Computed values

[DFT (PBEsol)] Hf2TaC2N (No. 164): density of states within about 0.2 eV of the Fermi level = 0.249 states/eV per atom, Drude plasma energy (mean over directions) = 5.866 eV, Drude plasma energy (in the basal plane) = 6.350 eV, Drude plasma energy (along c) = 4.752 eV, resistivity times mean free path, ρλ (mean over directions) = 11.51 10⁻¹⁶ Ω m², resistivity times mean free path, ρλ (in the basal plane) = 9.971 10⁻¹⁶ Ω m²
[r2SCAN meta-GGA] WMo2 intermetallic (No. 164), (0001) biaxial strain, ε = +1.2%: density of states within about 0.2 eV of the Fermi level = 0.511 states/eV per atom, mean Fermi velocity = 7.776 10⁵ m/s, energy relative to the unstrained cell = 6.544 meV/atom, mean in-plane stress, positive in tension = 5.710 GPa
[r2SCAN meta-GGA] zirconium silver carbide Zr2AgC (No. 194), keeping the Zr2InC lattice: density of states within about 0.2 eV of the Fermi level = 0.840 states/eV per atom
[vdW-DF-C09] Au2In (P63/mmc): density of states within about 0.2 eV of the Fermi level = 0.255 states/eV per atom